First-principles data

compound, symmetry, functional, result
Cs₂K₃CuSb₂, R-3m, r²SCAN+rVV10 shifted to the HSE06 gap, long-wavelength refractive index 2.54; high-frequency dielectric constant ε_∞ 6.43; refractive index at a wavelength of 589 nm 3.31; Δn (long-wavelength limit) 0.288; birefringence value (Δn) at λ = 589 nm 0.758; photon energy hν at the 1 per micron onset of direct absorption 2.16 eV
RbTh₂(PO₄)₃, C2/c, r²SCAN shifted to the HSE06 gap, long-wavelength refractive index 1.72; high-frequency dielectric constant ε_∞ 2.95; refractive index at a wavelength of 589 nm 1.73; Δn (long-wavelength limit) 0.037; birefringence value (Δn) at λ = 589 nm 0.038; Abbe value 70